CaBi5 (P-3m1); r2SCAN; density ρ 9.69 g/cm3; energy relative to competing phases 171 meV per atom; cohesive energy per atom 2.39 eV atom⁻¹; electronic DOS g(E_F) 0.56 per eV per atom
SnS (R-3m); r²SCAN+rVV10; density ρ 4.79 g/cm3; cohesive energy per atom 3.69 eV atom⁻¹; vs measured: SnS (Pnma): cohesive energy = 682 kJ/mol (heats of formation); SnS (herzenbergite, Pnma): density = 5.197 g/cm³ (calculated from X-ray cell)
Be2SnGeP4 (I-4); r2SCAN; density ρ 3.71 g/cm3; energy relative to competing phases 15 meV per atom; cohesive energy per atom 3.84 eV atom⁻¹
CuIrO2 (R-3m); r2SCAN; density ρ 9.78 g/cm3; energy relative to competing phases 179 meV per atom; cohesive energy per atom 4.74 eV atom⁻¹
praseodymium oxysulfide (Pr2O2S) (P-3m1); r²SCAN+rVV10; density ρ 6.03 g/cm3; energy relative to competing phases -127 meV per atom; vs measured: density = 6.21 g/cm³ (293 K)
Y2NiS (Cmcm); r2SCAN; density ρ 5.34 g/cm3; energy relative to competing phases 9 meV per atom; cohesive energy per atom 5.28 eV atom⁻¹; electronic DOS g(E_F) 0.66 per eV per atom
HfTi2TaN4 (P-6m2); r2SCAN; density ρ 10.24 g/cm3; energy relative to competing phases 84 meV per atom; cohesive energy per atom 7.06 eV atom⁻¹; electronic DOS g(E_F) 0.33 per eV per atom
Sc3SiCl3 (I4132); r2SCAN; density ρ 3.00 g/cm3; energy relative to competing phases 47 meV per atom; cohesive energy per atom 4.63 eV atom⁻¹; electronic DOS g(E_F) 0.37 per eV per atom